[rev-vdW-DF2//r2SCAN+rVV10] OH-terminated α-Al2O3(0001) with a bridging-OH coverage of 15.3 per nm², reaction O-H* + O-AlMe2* → (O)2AlMe* + CH4 (later ligand exchange; following O-H* + AlMe3 → O-AlMe2* + CH4; the grafted Al is bonded to one O and one OH of the surface), lateral cell area of 1.37 nm² (remark: r2SCAN+rVV10 missed its lab check on barriers): activation energy = 0.73 eV, reverse barrier height with respect to the products in their adsorbed state = 1.97 eV
[LAK on r2SCAN geometries] Te-substituted GaN (P63mc, N-site dopant fraction 1.39%, dopant density 6.1×10²⁰ cm⁻³), non-SOC calculation, ordered array of neutral impurities, host at its undoped r2SCAN lattice constants (remark: the same calculation in HSE06 missed its lab check): c-axis optical effective mass of the undoped host at the same electron density in the rigid-band approximation = 0.346 m_0, in-plane (⊥ c) electron optical mass for the rigid-band host at equal carrier concentration = 0.388 m_0
[rev-vdW-DF2] SiF2I2(a) → SiFI2(a) + F(a) on the Si-terminated (110) face of Mo3Si (remark: this method missed its lab check): reaction barrier measured from the adsorbed reactant = 1.28 eV, transition-state energy referenced to the vapor-phase reactant = -0.42 eV
[harmonic transition-state theory on RPBE//rev-vdW-DF2] bond scission in adsorbed SiClF3 yielding SiF3* + Cl* on the Si/Ti-terminated (131) plane of the C54 polymorph of TiSi2 (Miller indices for a < b < c): log₁₀ of the forward rate constant kf (s⁻¹) at 200 °C = 9.0, log₁₀ of the forward rate constant kf (s⁻¹) at 300 °C = 9.6, log₁₀ of the forward rate constant kf (s⁻¹) at 400 °C = 10.0, log10 of the backward rate constant in site⁻¹ s⁻¹ at 300 °C and unit coverages = -4.0, log10 of the fraction of gas-phase collisions with the surface that lead to reaction at 300 °C = -6.7
[harmonic transition-state theory on optB88-vdW//rev-vdW-DF2] surface reaction cyclo[CH2CH2CH2CH2CH2CH2CHCH](ads) → cyclo[CH2CH2CH2CHCH2CH2CHCH](ads) + H(ads) on Cu(111) (remark: the same calculation in rev-vdW-DF2 missed its lab check on barriers): log₁₀ of the forward rate constant kf (s⁻¹) at 200 °C = -2.3, log₁₀ of the forward rate constant kf (s⁻¹) at 300 °C = 0.4, log₁₀ of the forward rate constant kf (s⁻¹) at 400 °C = 2.2, log10 of the backward rate constant in site⁻¹ s⁻¹ at 300 °C and unit coverages = 9.1, log10 of the fraction of gas-phase collisions with the surface that lead to reaction at 300 °C = -9.3
[transition-state theory on rev-vdW-DF2//r2SCAN+rVV10] bare TiN(100) surface, reaction MoO2Cl2 → MoO2Cl2* (between the inhibitors) at a full inhibitor layer of pivalic acid (bound by tBuCOOH → C5H9O2* + ½ H2; 3.9 per nm²), less one molecule per cell,, A = 1.78 nm², P = 10 Pa (remark: not checked against measurements; from a constrained structure, not a true saddle; the adsorbed precursor is ionized, so this holds only at about one per cell; the top may be a constrained point on the way into the layer; with estimated vibrations): log10 of the net turnover frequency in s⁻¹ at 250 °C, neglecting competing reactions = -2.2, log10 of the net turnover frequency in s⁻¹ at 400 °C, neglecting competing reactions = -2.1, log10 of the net turnover frequency in s⁻¹ at 550 °C, neglecting competing reactions = -2.0
[PBEsol (partly with r2SCAN force constants) + T-matrix and Boltzmann transport] cubic boron arsenide (No. 216), Sb(B) defect, defect charge +1, spin moment 1 μB, 1×10²⁰ defects per cm³, phonon-electron scattering not included (remark: the same calculation in r2SCAN missed its lab check on dopants that give free carriers; leaves out scattering by the defect's spin or reorientation; from a small supercell, whose images affect the defect strongly): lattice thermal conductivity κL at 200 K = 136 W m-1 K-1, lattice thermal conductivity κL at 400 K = 103 W m-1 K-1, lattice thermal conductivity κL at 600 K = 85.7 W m-1 K-1
[LAK on r2SCAN geometries] amorphous InGaZnO4 of low density (5.53 g/cm³), Zn atom (bonded to 4 O; 2.66 Å from the defect) at interstitial H (charge +1; as a hydroxyl; nearest metals In at 2.5 Å, Zn at 2.6 Å, In at 2.6 Å, Zn at 2.7 Å and Ga at 2.9 Å) (remark: such values missed their lab check; a learned potential made the glass; includes a lasting rearrangement of the glass): C_Q (e²qQ/h) of ⁶⁷Zn = -36.5 MHz
[optB88-vdW//rev-vdW-DF2] chlorine loss from adsorbed SiClOH (SiClOH* → SiOH* + Cl*) on the Mo/Si-terminated (110) slab of tetragonal MoSi2 (remark: not checked against measurements): surface reaction energy ΔE, each adsorbate in its own cell = -0.21 eV
[scalar-relativistic MP2] isolated neutral N–Na atom pair, lowest-energy state found, with respect to the isolated atoms (remark: not checked against measurements): interaction energy ΔE_int at 0.3 Å = 846.0 eV, interaction energy ΔE_int at 0.35 Å = 592.6 eV, interaction energy ΔE_int at 0.4 Å = 421.2 eV, interaction energy ΔE_int at 0.45 Å = 303.9 eV, interaction energy ΔE_int at 0.5 Å = 222.1 eV, interaction energy ΔE_int at 0.6 Å = 123.9 eV
[optB88-vdW//rev-vdW-DF2] adsorbed CH3C(CH2)C(CH3)CH3 on Al-terminated RuAl(100) (remark: the same calculation in rev-vdW-DF2 missed its lab check): formation energy relative to CH4(g) and H2(g) = 3.57 eV
[PBE0-D3(BJ)//ωB97X-D3(BJ)] gas-phase dissociative ionization e⁻ + TaCl4(OiPr) → TaCl3(OiPr)⁺ + Cl + 2 e⁻ (remark: not checked against measurements): thermodynamic threshold (T = 0 K) = 10.15 eV
[B2GP-PLYP-D3(BJ)//ωB97X-D3(BJ)] gas-phase dissociative ionization e⁻ + InF3(NHMe2) → InF3 + HNMe2⁺ + 2 e⁻ (remark: not checked against measurements): thermodynamic threshold (T = 0 K) = 9.91 eV
[a collision-limit estimate on r2SCAN-D4//PBE0-D3(BJ)] gas-phase reaction AlMe2(NH2) → AlMe2 + NH2 (remark: not checked against measurements): upper-limit estimate of log10(k∞ / s⁻¹) at T = 200 °C = -29.5, upper-limit estimate of log10(k∞ / s⁻¹) at T = 300 °C = -21.2, upper-limit estimate of log10(k∞ / s⁻¹) at T = 400 °C = -15.3
[r2SCAN+rVV10] amorphous phosphosilicate with a 1:8 phosphorus-to-silicon atom ratio (represented by Si32P4O74), reaction Si-O + H2 → Si-H + H-O of one molecule with one Si-O bond, one scissile bond of 1.63 Å selected for a low-lying transition state, with 4 O around the target Si and 2 Si around the leaving O, whose other bond is at 127° to it (remark: this method missed its lab check on reaction energies; the glass is a bond-switching model): reaction energy relative to the gas-phase molecule and the pristine glass (negative = exothermic) = 0.93 eV
[ωB97M-V//ωB97X-D3(BJ)] F-atom loss on electron ionization of gaseous ReOF2 (products: ReOF⁺ + F + 2 e⁻) (remark: not checked against measurements): thermodynamic threshold (T = 0 K) = 14.72 eV
[PW6B95-D3(BJ)//ωB97X-D3(BJ)] reactant complex of the gas-phase abstraction Rh(cod)Cp + CH3 → Rh(cyclo[CH2CH2CHCHCH2CHCHCH])Cp + CH4, doublet; cod: 1,5-cyclooctadiene (remark: not checked against measurements): relative enthalpy ΔH at 298 K (isolated reactants taken as zero) = -6.9 kJ mol⁻¹
[r2SCAN] In2O3 (Ia-3) with F on 4.17% of the O sites (1.9×10²¹ cm⁻³), periodic array of neutral dopants, at the undoped r2SCAN lattice, no spin-orbit coupling (remark: the same calculation in HSE06 missed its lab check): computed host band gap change from the same number of free electrons alone (jellium countercharge, no dopant atoms) = -0.041 eV, increase in the absorption threshold energy on adding the same number of electrons to the undoped host in jellium = 1.685 eV, electron effective mass from the plasma frequency (undoped host in jellium, same n) = 0.462 m_0, unscreened plasma energy Ep of the undoped host with an equal conduction-electron density on a uniform positive background = 2.39 eV
[r2SCAN+rVV10] one Ta atom on a free-standing trigonal-prismatic (1H) MoS2 monolayer with two adjacent S top-bottom pairs missing (remark: this method missed its lab check; a lower state that displaces an atom of the sheet isn't counted): adsorption energy at the most stable site, relative to the isolated atom (positive = bound) = 7.59 eV, E_f at the lowest-energy site (μ_Ta = bulk Ta) = 0.72 eV, energy at the most stable site relative to an adatom on the pristine sheet = -4.47 eV
[r2SCAN] a-InGaZnO (In:Ga:Zn = 3:1:1), O atom (bonded to 2 In, 1 Ga and 1 Zn; 3.42 Å from the defect) at an O vacancy holding one H (charge +1; as H on metal; the missing O was bonded to 2 In and 2 Zn; nearest metals Zn at 1.8 Å, In at 2.2 Å, Zn at 2.6 Å, In at 3.1 Å and Ga at 3.1 Å) (remark: not checked against measurements; a learned potential made the glass; without the cell's charged background, about 0.2 eV higher per unit of positive charge; with the core hole its sign may differ): initial-state contribution to the O 1s binding energy shift from the average over O atoms in the defect-free film = 0.27 eV, initial-state O 1s core-level binding energy shift relative to the same atom in the defect-free structure = 0.07 eV
[r2SCAN+rVV10//rev-vdW-DF2] COOH adsorbed on N-terminated ε-TaN(10-11) (remark: the same calculation in rev-vdW-DF2 missed its lab check): formation energy relative to H2O(g), CH4(g) and H2(g) = -0.42 eV
[HSE06 on r2SCAN geometries] a-InGaZnO (In:Ga:Zn = 1:3:2), O atom (bonded to 3 Ga at 1.85 to 1.94 Å), defect-free, melt-quenched sample 5 (remark: such values missed their lab check; a learned potential made the glass): ¹⁷O QCC (C_Q) = 5.22 MHz
[r2SCAN ΔSCF] amorphous indium zinc oxide with an atomic In:Zn ratio of 5:1, O atom (of a hydroxyl; neighbours In at 2.20 Å (which has 6 O), In at 2.23 Å (6 O), In at 2.29 Å (6 O); H at 0.995 Å; 1.0 Å from the defect) at interstitial H (charge +1; as a hydroxyl; nearest metals In at 2.6 Å, In at 2.7 Å, In at 2.7 Å, In at 2.8 Å and In at 3.0 Å) (remark: a learned potential made the glass; without the cell's charged background, about 0.2 eV higher per unit of positive charge): oxygen 1s core-level binding energy minus its mean value in the film without defects = 1.92 eV
[rev-vdW-DF2] solid Ga(thf)Cl3, molecular solid crystallizing in P21/m, primitive cell containing 2 formula units (remark: this method missed its lab check on differences between like compounds; probably too high, as the crystal has no thermal expansion or disorder): sublimation entropy ΔS_sub at 298 K and 1 bar = 192 J/(mol K)
[HSE06-D3(BJ)//r2SCAN+rVV10] AlN(0001), with three F for every four top Al atoms, A = 1.33 nm² per surface cell (remark: one edge is a state of the slab's back; the polar slab has an unscreened field): valence band edge of the slab, referenced to the vacuum level = -9.32 eV, E_CBM − E_vac of the slab = -5.23 eV
[PBEsol ΔSCF on r2SCAN+rVV10 geometries] clean monoclinic HfO2(-111) surface, Cl atom (bonded to Hf of the surface) of reacted HCl (split into Cl (on Hf) and H (on O)), adsorbed at an areal density of 0.76/nm² (remark: its lab check passed, but had no case like this; other products may be lower): Cl 2p3/2 core-electron binding energy (CEBE) from the adsorbate-free substrate's vacuum level on a scale anchored to one measured line = 203.47 eV
[r2SCAN+rVV10] Ca:Hf0.5Zr0.5O2 in the antipolar Pbca phase, 3.12 cation% Ca, with compensating V_O on 1.56% of O sites, coherent with the (001) plane of the polar phase at +1% biaxial strain, in its own most stable orientation, one SQS supercell (Zr16Hf15CaO63) (remark: not checked against measurements): shortest pseudocubic lattice parameter = 4.988 Å, middle pseudocubic lattice parameter = 5.095 Å, pseudocubic long-axis length = 5.306 Å
[r2SCAN+rVV10//rev-vdW-DF2] CH3N(a) → CH2N(a) + H(a) on the Si-terminated (10-12) face of TaSi2 (remark: not checked against measurements; the surface itself rearranges): surface reaction energy ΔE, each adsorbate in its own cell = 0.35 eV
[transition-state theory on rev-vdW-DF2//r2SCAN+rVV10] bare W(110) surface, reaction [C5H7O2]* + Ru(EtCp)2 → EtCp* + [C5H7O2]Ru(EtCp)* (Ru(EtCp)2 = bis(ethylcyclopentadienyl)ruthenium) at a full inhibitor layer of acetylacetone (enol) (bound by Hacac → C5H7O2* + ½ H2; 2.7 per nm²), A = 1.48 nm², P = 10 Pa (remark: not checked against measurements; from a constrained structure, not a true saddle; with estimated vibrations): log10 of the rate constant from the adsorbed state in s⁻¹ at 250 °C = -37.1
[transition-state theory on optB88-vdW//r2SCAN+rVV10] monoclinic ZrO2(-111), hydroxylated (4.5 bridging OH per nm²), bis(ethylcyclopentadienyl)ruthenium adsorbed on a full inhibitor layer of butanethiol (bound by BuSH + OH* → C4H9S* + H2O; 3.0 per nm²), slab cell with a surface area of 1.33 nm² (remark: not checked against measurements; with estimated vibrations): activation energy for molecular desorption from the Arrhenius equation at 250 °C = 0.99 eV, decadic logarithm of the molecular desorption rate constant in s⁻¹ at 150 °C = 6.4, decadic logarithm of the molecular desorption rate constant in s⁻¹ at 250 °C = 8.7, decadic logarithm of the molecular desorption rate constant in s⁻¹ at 350 °C = 10.2
[r2SCAN+rVV10//rev-vdW-DF2] CO overlayer on the Si-terminated (011) face of IrSi (b < a < c axis setting), lateral cell area: 1.57 nm² (remark: not checked against measurements; the surface itself rearranges; a forced packing, past saturation): ΔE_ads per adsorbate (mean, 14.0 nm^-2, negative = exothermic) = -0.77 eV
[r2SCAN+rVV10] amorphous SiBCN with 8% H (modelled as Si28B24N54C8H10), reaction B-C + H2O → B-OH + H-C of one molecule with one B-C bond, at one 1.55 Å bond picked as typical, with the attacked B bonded to 2 N and 1 C, and the leaving C to 2 B and 2 Si at angles of 99°, 111° and 118° to the bond, with the molecule beside it, before it reacts (remark: the glass is a bond-switching model): interatomic distance from the attacked B center to the leaving-group C = 1.56 Å, B–O distance (attacked atom to the molecule's O) = 2.42 Å, distance of the transferred hydrogen atom from the molecule's oxygen atom = 0.98 Å, leaving C–transferred H separation = 3.23 Å